Computed values

| formula | space group | case | method | remark | result |
|---|---|---|---|---|---|
| D019 Fe$_{3}$Ga | - | ε$_{biax}$ = +1.5% in the (0001) plane | DFT-PBEsol | - | lattice strain Δd/d$_{0}$ of the (0001) planes -0.905 % |
| WV3S4Se2Te2 | P3m1 | - | r2SCAN+D3(BJ) | - | DOS within ~0.4 eV of E$_{F}$ 0.268 states/eV per atom; spin polarisation near the Fermi level -22.45 %; largest local spin magnetic moment μ$_{spin}$ 1.199 μB |
| orthorhombic RuRh$_{4}$Ni | Amm2, orthorhombic | - | DFT-PBEsol | - | magnetization M 0.1 Bohr magnetons per atom |
| monoclinic Pd$_{4}$Au$_{5}$ | C2/m, monoclinic | - | EAM (force field) | - | isotropic shear modulus μ (Hill approximation) 35.35 GPa; isotropic Young's modulus in the Voigt–Reuss–Hill (VRH) scheme 99.36 GPa; ν$_{H}$ 0.405; isotropic aggregate V$_{P}$ 3.689 km s⁻¹; shear sound speed (polycrystalline) 1.472 km s⁻¹; Debye temperature Θ$_{D}$ from the average sound velocity 197.2 K |
| monoclinic Os$_{3}$Pd$_{4}$ | C2/m, monoclinic | - | DFT-PBEsol | - | E$_{f}$ 0.2 eV/atom |
| tetragonal Ba$_{2}$Ag$_{2}$ZnO$_{2}$Te$_{2}$ | I4/mmm, tetragonal | - | r2SCAN+D3(BJ) | - | conduction-band effective mass 0.13 mₑ |
| triclinic C$_{2}$H$_{6}$N$_{10}$S$_{2}$ | P$\bar{1}$, triclinic | ε$_{biax}$ = +1% in the (001) plane | HSE06+D3 | - | calculated E$_{gap}$ 3.4 eV |
| Ce1 In1 Pd2 | No. 225 | - | DFT-PBEsol | - | lowest zone-center optical phonon frequency (negative if imaginary) 32.40 cm^-1 |
| trigonal Hf$_{4}$WSe$_{6}$Te$_{4}$ | P3m1, trigonal | - | DFT (LDA) | - | DOS within ~0.4 eV of E$_{F}$ 0.333 states/eV per atom |
| rhombohedral TaRuCu$_{3}$Pt | R3m, rhombohedral | - | DFT-PBEsol | - | average volume per atom 13 A^3/atom |
| tetragonal MnPt$_{4}$Zn | P4/mmm, tetragonal | - | DFT (LDA) | not the ground state | magnetization M 0.6 Bohr magnetons per atom |
| TaCo2 | I41/amd | - | DFT-PBEsol | - | E$_{f}$ -0.3 eV/atom |
| tetragonal YSc$_{2}$GaC | P4/mmm, tetragonal | lattice parameters set to YSc$_{2}$AlC values | MACE-MPA-0 (machine-learned potential) | - | elastic stiffness coefficient c$_{44}$ 63.11 GPa; ν$_{H}$ 0.189; isotropic aggregate V$_{P}$ 6.486 km s⁻¹; shear sound speed (polycrystalline) 4.017 km s⁻¹; Debye temperature Θ$_{D}$ from the average sound velocity 488.1 K |
| hexagonal TiCo$_{7}$ | P$\bar{6}$m2, hexagonal | - | DFT-r2SCAN | doubtful | magnetization M 1.2 Bohr magnetons per atom |
| rhombohedral Nb$_{3}$Ru$_{4}$In | R$\bar{3}$m, rhombohedral | - | MACE-MPA-0 (machine-learned potential) | - | isotropic shear modulus μ (Hill approximation) 51.84 GPa; isotropic Young's modulus in the Voigt–Reuss–Hill (VRH) scheme 142.9 GPa; elastic stiffness coefficient c$_{11}$ 299.9 GPa; elastic stiffness coefficient c$_{12}$ 161.7 GPa; elastic stiffness coefficient c$_{13}$ 140.8 GPa; elastic stiffness coefficient c$_{33}$ 285.1 GPa |
| NbMo3S7Se | P3m1 | - | DFT (LDA) | - | DOS within ~0.4 eV of E$_{F}$ 0.208 states/eV per atom |